Computed values

We ran DFT-PBE on Cs5Cl3Br2 [Immm] (remark: doubtful: it includes the strain energy of another functional's geometry) and found that its formation energy is -1.95 eV/atom.